Simulation summary

formula & space group & system & functional & remark & result & observed \\
\hline
Ga$_{2}$AlSb$_{3}$ (gallium aluminum antimonide) & Imm2 & (100)-oriented surface, 4.3 Å thick & HSE06 & - & EA 3.51 eV & - \\
CoNiSi$_{2}$ (cobalt nickel silicide) & P2$_{1}$ & (001)-oriented surface, 13.4 Å thick & PBE & - & electronic density of states near the Fermi level (within about 0.2 eV) 0.494 states/eV per atom & - \\
rock-salt SnTe & Fm-3m & (001)-oriented surface, 12.5 Å thick & LDA & doubtful: it includes the strain energy of another functional's geometry & surface energy per unit area 0.29 J/m2 & - \\
Nb$_{2}$Ta$_{2}$CN$_{3}$ & P3m1 & (11-20)-oriented surface, 4.5 Å thick & PBE & - & average nearest-neighbor distance 2.101 Å; slab thickness between the outermost nuclei 2.841 Å; shortest nearest-neighbor distance 2.033 Å & - \\
PtPdGe & P-62m & - & PET-OMat-S (machine-learned potential) & - & bulk modulus B 169 GPa & - \\
Ni2O3 & R-3c & - & PBEsol & doubtful: it includes the strain energy of another functional's geometry & formation energy per atom -0.88 eV/atom & Ni2O3 (phase not stated): formation enthalpy = -489.5 kJ/mol, or -1.015 eV/atom \\
fcc Ag & - & (111)-oriented surface, 12.0 Å thick & SCC-DFTB (tight binding) & - & surface energy per unit area 1.10 J/m2 & Ag (Fm-3m): mean surface energy = 1.14 J/m² \\
Rh2O3 & R-3c & (0001) surface, 9.3 Å film & LDA & - & calculated E$_{g}$^dir 0.377 eV & bulk Rh2O3 (III, Pbca): band gap = 1.2 eV \\